Computed values

r2SCAN-D4/SMD//B3LYP-D4 predicts that Si-B bond cleavage of the [SiH<sub>2</sub>(OH)-BH<sub>3</sub>]⁻ cluster (model of Si:B) by NH<sub>2</sub>O⁻ (aq) (with 3 extra water molecules treated explicitly, 1 mol L⁻¹ etchant, direct pathway involving no adduct) (remark: this method missed its lab check; the change with temperature is unreliable; continuum solvation is poor at so high a charge) has a log10 of the per-bond transition state theory rate in s⁻¹ at 80 °C in 1 M etchant of -3.5.

r2SCAN-D4/SMD//B3LYP-D4 gives aqueous Ge-O scission with HCl as the etching species (GeF<sub>3</sub>-OSiH<sub>3</sub> cluster for SiGe oxide) (3 additional explicit water molecules, 1 M preassociated etchant, associative pathway) (remark: this method missed its lab check; the change with temperature is unreliable) a log₁₀(k<sub>TST</sub>/s⁻¹) per bond (80 °C, [preassociated etchant] = 1 M) of 7.6.

PBE0-D3(BJ)/SMD//B3LYP-D4 gives solution-phase oxidation of the Si-Si linkage of SiH<sub>3</sub>-SiH<sub>3</sub> (a molecular cluster representing silicon) by HO<sub>2</sub>⁻ in water (1 M etchant, +6 explicit H2O, multi-step oxidation) (remark: this method missed its lab check; the change with temperature is unreliable) a log10 of the per-bond transition state theory rate in s⁻¹ at 80 °C in 1 M etchant of 3.1.

PBE0-D3(BJ)/SMD//B3LYP-D4 predicts that the aqueous cleavage of the Si-H bond of SiH2(CH3)-H (a cluster model of hydrogen-rich SiC or SiCO) by OH⁻ (3 further explicit waters, etchant at 1 mol/L, associative path) (remark: this method missed its lab check; the change with temperature is unreliable) has a log10 of the per-bond transition state theory rate in s⁻¹ at 80 °C in 1 M etchant of 1.8.

PBE0-D3(BJ)/SMD//B3LYP-D4 predicts that the aqueous cleavage of the Si-O bond of Si(CH2CH2CF3)(CH3)2-OSiH3 (a cluster model of a silylated oxide or low-k film) by HF with H3O⁺ (3 further explicit waters, etchant at 1 mol/L, its parts already together, direct path with no adduct) (remark: this method missed its lab check; the change with temperature is unreliable) has a log₁₀(k<sub>TST</sub>/s⁻¹) per bond (80 °C, [preassociated etchant] = 1 M) of -1.9.

PBE0-D3(BJ)/SMD//B3LYP-D4 predicts that Si–Si bond cleavage in the silicon cluster model Si(OH)<sub>3</sub>-Si(OH)<sub>3</sub> by OH⁻ in aqueous solution (explicit solvation by 3 further H2O, 1 mol dm⁻³ etchant, by an associative mechanism) (remark: this method missed its lab check; the change with temperature is unreliable; B3LYP-D4 and ωB97M-V disagree, so the saddle may be misplaced) has a log10 of the per-bond transition state theory rate in s⁻¹ at 80 °C in 1 M etchant of 3.6.

r2SCAN-D4/SMD//B3LYP-D4 predicts that Al–N bond cleavage in Al(NH<sub>2</sub>)<sub>2</sub>(NH<sub>3</sub>)-NHAl(NH<sub>2</sub>)<sub>2</sub>(NH<sub>3</sub>) (a cluster model of AlN) by HCl in aqueous solution (3 extra explicit H2O, [preassociated etchant] = 1 M, direct route, no adduct) (remark: this method missed its lab check; the change with temperature is unreliable; the metal has fewer neighbors than in many solids, so may react far more easily than its film; the metal may hold too few waters; ωB97M-V's barriers on metals are below measured ones; forms with a further bridge, which can be much lower, were left out) has a log₁₀(k<sub>TST</sub>/s⁻¹) per bond (80 °C, [preassociated etchant] = 1 M) of -2.4.

r2SCAN-D4/SMD//B3LYP-D4 gives the aqueous cleavage of the Ge-Ge bond of GeH(GeH3)(OH)-GeH3 (a cluster model of germanium) by F⁻ with NH4⁺ (3 further explicit waters, etchant at 1 mol/L, its parts already together, direct path with no adduct) (remark: this method missed its lab check; the change with temperature is unreliable; ωB97M-V's barriers for Ge and SiGe are far above those from measured etch rates) a log₁₀(k<sub>TST</sub>/s⁻¹) per bond (80 °C, [preassociated etchant] = 1 M) of -5.9.

LC-ωPBE-D3(BJ)/SMD//B3LYP-D4 gives the aqueous cleavage of the Si-Si bond of SiH(OH)-Si on an edge of a ten-atom cage cut from silicon and capped with H, as on a (100) face (a cluster model of silicon) by acid hydrolysis with H3O⁺ (3 further explicit waters, etchant at 1 mol/L, direct path with no adduct) (remark: this method missed its lab check; the change with temperature is unreliable; probably too high, as the hydronium must stay beside the bond) a log10 of the per-bond transition state theory rate in s⁻¹ at 80 °C in 1 M etchant of -11.5 and a log10 of the per-bond transition state theory rate in s⁻¹ at 160 °C in 1 M etchant of -9.1.

ωB97M-V/C-PCM//B3LYP-D4 gives the aqueous cleavage of the Si-O bond of Si(OH)3-OC(O)CH3 (a cluster model of deposited SiO2) by acid hydrolysis with H3O⁺ (explicit solvation by 3 further H2O, 1 mol dm⁻³ etchant, by an associative mechanism) (remark: this method missed its lab check; the change with temperature is unreliable; probably too high, as the hydronium must stay beside the bond) a log10 of the per-bond transition state theory rate in s⁻¹ at 80 °C in 1 M etchant of 1.7 and a log10 of the per-bond transition state theory rate in s⁻¹ at 160 °C in 1 M etchant of 1.7.

DLPNO-CCSD(T)/CBS//B3LYP-D4 plus ωB97M-V/SMD solvation gives Si–O bond cleavage in Si(OH)<sub>3</sub>-OSi(OH)<sub>3</sub> (a cluster model of SiO<sub>2</sub>) by HF in aqueous solution (no further explicit waters, etchant at 1 mol/L, associative path) (remark: this method missed its lab check; the change with temperature is unreliable) a log10 of the per-bond transition state theory rate in s⁻¹ at 80 °C in 1 M etchant of -3.4.

LC-ωPBE-D3(BJ)/SMD//B3LYP-D4 predicts that H<sub>3</sub>PO<sub>4</sub>-mediated Si–N bond hydrolysis in SiF<sub>3</sub>–NHBH<sub>2</sub> (SiBN cluster model) in water (explicit solvation by 3 further H2O, 1 mol dm⁻³ etchant, by an associative mechanism) (remark: this method missed its lab check; the change with temperature is unreliable; ωB97M-V's Si-N barriers are far below those from measured etch rates) has a log10 of the per-bond transition state theory rate in s⁻¹ at 80 °C in 1 M etchant of 2.4 and a log10 of the per-bond transition state theory rate in s⁻¹ at 160 °C in 1 M etchant of 2.3.

r2SCAN-D4/SMD//B3LYP-D4 predicts that water attack on cluster-modeled TiO<sub>2</sub> (Ti(OH)<sub>3</sub>-OTi(OH)<sub>3</sub>) with Ti-O bond rupture in aqueous solution (no added explicit water, 1 mol L⁻¹ etchant, hydrolytic cleavage path) (remark: this method missed its lab check; the change with temperature is unreliable; the metal has fewer neighbors than in many solids, so may react far more easily than its film; the metal may hold too few waters; ωB97M-V's barriers on metals are below measured ones; forms with a further bridge, which can be much lower, were left out) has a log10 of the Eyring rate constant per bond (s⁻¹) in pure water at 80 °C of 5.7 and a log10 of the Eyring rate constant per bond (s⁻¹) in pure water at 160 °C of 6.1.

ωB97M-V/C-PCM//B3LYP-D4 gives the cleavage of the Si–N bond of the silicon nitride cluster model Si(OH)<sub>3</sub>-NHSiH<sub>3</sub> by H<sub>3</sub>PO<sub>4</sub> in aqueous solution (explicit solvation by 6 further H2O, 1 mol dm⁻³ etchant, by an associative mechanism) (remark: this method missed its lab check; the change with temperature is unreliable; ωB97M-V's Si-N barriers are far below those from measured etch rates) a log10 of the per-bond transition state theory rate in s⁻¹ at 80 °C in 1 M etchant of 5.0 and a log10 of the per-bond transition state theory rate in s⁻¹ at 160 °C in 1 M etchant of 4.4.

LC-ωPBE-D3(BJ)/SMD//B3LYP-D4 predicts that the aqueous cleavage of the In-O bond of In(OH)2(H2O)-OSn(OH)3 (a cluster model of an oxide of In, Ga, Zn or Sn, such as IGZO or ITO) by water (3 further explicit waters, in pure water, hydrolysis) (remark: this method missed its lab check; the change with temperature is unreliable; the metal has fewer neighbors than in many solids, so may react far more easily than its film; the metal may hold too few waters; ωB97M-V's barriers on metals are below measured ones; forms with a further bridge, which can be much lower, were left out) has a log10 of the Eyring rate constant per bond (s⁻¹) in pure water at 80 °C of 5.8 and a log10 of the Eyring rate constant per bond (s⁻¹) in pure water at 160 °C of 7.0.

LC-ωPBE-D3(BJ)/SMD//B3LYP-D4 gives the aqueous cleavage of the Ge-H bond of GeH3-H by OH⁻ with N(CH3)4⁺ (3 further explicit waters, etchant at 1 mol/L, its parts already together, associative path) (remark: this method missed its lab check; the change with temperature is unreliable; rough, as its top isn't a saddle; ωB97M-V's barriers for Ge and SiGe are far above those from measured etch rates) a log₁₀(k<sub>TST</sub>/s⁻¹) per bond (80 °C, [preassociated etchant] = 1 M) of -5.9.

LC-ωPBE-D3(BJ)/SMD//B3LYP-D4 predicts that the aqueous cleavage of the Si-N bond of SiF3-NHSiH3 (a cluster model of silicon nitride) by H3PO4 (6 further explicit waters, etchant at 1 mol/L, associative path) (remark: this method missed its lab check; the change with temperature is unreliable; ωB97M-V's Si-N barriers are far below those from measured etch rates) has a log10 of the per-bond transition state theory rate in s⁻¹ at 80 °C in 1 M etchant of 6.0 and a log10 of the per-bond transition state theory rate in s⁻¹ at 160 °C in 1 M etchant of 5.6.

r2SCAN-D4/SMD//B3LYP-D4 gives the cleavage of the Si–N bond of the silicon nitride cluster model Si(NH<sub>2</sub>)<sub>3</sub>-NH<sub>2</sub> by H<sub>3</sub>PO<sub>4</sub> in aqueous solution (associative path, 1 extra explicit water, 1 M etchant) (remark: this method missed its lab check; the change with temperature is unreliable; ωB97M-V's Si-N barriers are far below those from measured etch rates) a log10 of the per-bond transition state theory rate in s⁻¹ at 80 °C in 1 M etchant of 6.7 and a log10 of the per-bond transition state theory rate in s⁻¹ at 160 °C in 1 M etchant of 8.3.

r2SCAN-D4/SMD//B3LYP-D4 predicts that the aqueous oxidation of the Si-Si bond of Si(SiH3)F2-SiH3 (a cluster model of silicon) by H2O2 (6 further explicit waters, etchant at 1 mol/L, multistep oxidation) (remark: this method missed its lab check; the change with temperature is unreliable) has a log10 of the per-bond transition state theory rate in s⁻¹ at 80 °C in 1 M etchant of 7.8.

LC-ωPBE-D3(BJ)/SMD//B3LYP-D4 predicts that water attack on cluster-modeled AlAs (Al(OH)<sub>2</sub>(H<sub>2</sub>O)-AsH<sub>2</sub>) with Al-As bond rupture in aqueous solution (hydrolysis in pure water, 3 additional explicit water molecules) (remark: this method missed its lab check; the change with temperature is unreliable; the metal has fewer neighbors than in many solids, so may react far more easily than its film; the metal may hold too few waters; ωB97M-V's barriers on metals are below measured ones) has a log10 of the Eyring rate constant per bond (s⁻¹) in pure water at 80 °C of 6.1 and a log10 of the Eyring rate constant per bond (s⁻¹) in pure water at 160 °C of 6.3.

ωB97M-V/C-PCM//B3LYP-D4 gives the wet hydrolysis step breaking the Si–C bond of SiF<sub>3</sub>–CH<sub>2</sub>OH, a low-k film cluster model with or without prior plasma exposure (associative mechanism, in pure water, 3 extra water molecules treated explicitly) (remark: this method missed its lab check; the change with temperature is unreliable) a log10 of the Eyring rate constant per bond (s⁻¹) in pure water at 80 °C of -9.3 and a log10 of the Eyring rate constant per bond (s⁻¹) in pure water at 160 °C of -6.8.

PBE0-D3(BJ)/SMD//B3LYP-D4 predicts that aqueous-phase rupture of the Si–O linkage by HF in gallium silicate modeled as the cluster Si(OH)<sub>3</sub>-OGa(OH)<sub>2</sub>(H<sub>2</sub>O) (explicit solvation by 3 further H2O, 1 mol dm⁻³ etchant, by an associative mechanism) (remark: this method missed its lab check; the change with temperature is unreliable; the metal has fewer neighbors than in many solids, so may react far more easily than its film; the metal may hold too few waters; forms with a further bridge, which can be much lower, were left out) has a log10 of the per-bond transition state theory rate in s⁻¹ at 80 °C in 1 M etchant of 5.4.

ωB97M-V/C-PCM//B3LYP-D4 gives the aqueous oxidation of the Si-Si bond of SiF3-Si(GeH3)3 (a cluster model of SiGe) by H2O2 (3 further explicit waters, etchant at 1 mol/L, multistep oxidation) (remark: this method missed its lab check; the change with temperature is unreliable) a log10 of the per-bond transition state theory rate in s⁻¹ at 80 °C in 1 M etchant of 0.1.

LC-ωPBE-D3(BJ)/SMD//B3LYP-D4 gives the oxidative attack of H<sub>2</sub>SO<sub>5</sub> in water on the Si–Si bond of SiH(OH)-Si at a (100)-type edge of the hydrogen-terminated Si10 cage model of silicon (stepwise oxidation by 1 molar preassociated etchant with 3 added explicit waters) (remark: this method missed its lab check; the change with temperature is unreliable) a log₁₀(k<sub>TST</sub>/s⁻¹) per bond (80 °C, [preassociated etchant] = 1 M) of -6.1 and a log₁₀(k<sub>TST</sub>/s⁻¹) per bond (130 °C, [preassociated etchant] = 1 M) of -5.0.

r2SCAN-D4/SMD//B3LYP-D4 predicts that the oxidation of the Si–Ge bond in the SiGe cluster model Si(GeH<sub>3</sub>)(SiH<sub>3</sub>)(OH)-GeH<sub>3</sub> by H<sub>2</sub>O<sub>2</sub> in aqueous solution (1 M etchant, +3 explicit H2O, multi-step oxidation) (remark: this method missed its lab check; the change with temperature is unreliable; ωB97M-V's barriers for Ge and SiGe are far above those from measured etch rates) has a log10 of the per-bond transition state theory rate in s⁻¹ at 80 °C in 1 M etchant of 2.2.

ωB97M-V/C-PCM//B3LYP-D4 predicts that NH<sub>3</sub>-mediated Si–N bond hydrolysis in Si(CH<sub>3</sub>)<sub>2</sub>(NH<sub>2</sub>)–NHSiH<sub>3</sub> (SiCN cluster model) in water (explicit solvation by 3 further H2O, 1 mol dm⁻³ etchant, by an associative mechanism) (remark: this method missed its lab check; the change with temperature is unreliable; ωB97M-V's Si-N barriers are far below those from measured etch rates) has a log10 of the per-bond transition state theory rate in s⁻¹ at 80 °C in 1 M etchant of -3.9.

PBE0-D3(BJ)/SMD//B3LYP-D4 gives the aqueous cleavage of the Si-F bond of Si(SiH3)3-F (a cluster model of silicon after a halogen's etch) by acid hydrolysis with H3O⁺ (2 further explicit waters, etchant at 1 mol/L, direct path with no adduct) (remark: this method missed its lab check; the change with temperature is unreliable; probably too high, as the hydronium must stay beside the bond) a log10 of the per-bond transition state theory rate in s⁻¹ at 80 °C in 1 M etchant of -0.5 and a log10 of the per-bond transition state theory rate in s⁻¹ at 160 °C in 1 M etchant of 0.4.

ωB97M-V/C-PCM//B3LYP-D4 gives H<sub>3</sub>O⁺-assisted hydrolysis of Si(OH)F<sub>2</sub>–OSiH<sub>3</sub> (a cluster mimicking SiO<sub>2</sub>) at the Si–O bond in water (associative path, 1 extra explicit water, 1 M etchant) (remark: this method missed its lab check; the change with temperature is unreliable; with so few waters the barrier may be far off) a log10 of the per-bond transition state theory rate in s⁻¹ at 80 °C in 1 M etchant of -3.9 and a log10 of the per-bond transition state theory rate in s⁻¹ at 160 °C in 1 M etchant of -2.4.

ωB97M-V/C-PCM//B3LYP-D4 gives the aqueous cleavage of the Ge-O bond of GeH2(SiH3)-OH (a cluster model of SiGe) by F⁻ (3 further explicit waters, etchant at 1 mol/L, associative path) (remark: this method missed its lab check; the change with temperature is unreliable; rough, as its top isn't a saddle) a log10 of the per-bond transition state theory rate in s⁻¹ at 80 °C in 1 M etchant of -1.8.

r2SCAN-D4/SMD//B3LYP-D4 gives aqueous-phase Ge–O hydrolysis of Ge(OH)<sub>3</sub>-OSiH<sub>3</sub>, a cluster mimicking the oxide on SiGe, with H<sub>3</sub>O⁺ as the acid (explicit solvation by 2 further H2O, 1 mol dm⁻³ etchant, by an associative mechanism) (remark: this method missed its lab check; the change with temperature is unreliable; probably too high, as the hydronium must stay beside the bond) a log10 of the per-bond transition state theory rate in s⁻¹ at 80 °C in 1 M etchant of 3.8 and a log10 of the per-bond transition state theory rate in s⁻¹ at 160 °C in 1 M etchant of 3.7.

LC-ωPBE-D3(BJ)/SMD//B3LYP-D4 predicts that the aqueous cleavage of the Ge-Ge bond of GeH2(GeH3)-GeH3 (a cluster model of germanium) by water (2 further explicit waters, in pure water, direct path with no adduct) (remark: this method missed its lab check; the change with temperature is unreliable; ωB97M-V's barriers for Ge and SiGe are far above those from measured etch rates) has a log10 of the Eyring rate constant per bond (s⁻¹) in pure water at 80 °C of -16.8 and a log10 of the Eyring rate constant per bond (s⁻¹) in pure water at 160 °C of -12.7.

ωB97M-V/SMD//B3LYP-D4 gives Ga silicate Ga-O scission by HF<sub>2</sub>⁻ (Ga(OH)<sub>2</sub>(H<sub>2</sub>O)-OSi(OH)<sub>3</sub> cluster, aqueous phase) (3 additional explicit H₂O, etchant at 1 mol L⁻¹, path starting with binding of the new group at the metal center) (remark: this method missed its lab check; the metal has fewer neighbors than in many solids, so may react far more easily than its film; the metal may hold too few waters; ωB97M-V's barriers on metals are below measured ones; forms with a further bridge, which can be much lower, were left out) a log10 of the per-bond transition state theory rate in s⁻¹ at 25 °C in 1 M etchant of 6.8.